DFT results

Q: What does r²SCAN+rVV10 give for TaAlSr2O6 [P4/mmm] (remark: doubtful)?
A: The hole eff. mass (directional harmonic avg.) is 1.257 m_0.

Q: What does PBEsol+U give for ZnCdS2 [P-4m2]?
A: The hole eff. mass (directional harmonic avg.) is 0.340 m_0.

Task: estimate the PBE result for a 2D sheet of MoWSe4 (-1.6% in-plane biaxial strain).
Answer: hole eff. mass (directional harmonic avg.) 0.566 m_0, total energy per atom referenced to zero strain 7.742 meV/atom and mean in-plane 2D stress (positive = tensile) -2.359 N/m

Task: estimate the rev-vdW-DF2 result for Pb3GeO4 [Cm] (external pressure of 3 GPa) (remark: doubtful).
Answer: hole eff. mass (directional harmonic avg.) 0.635 m_0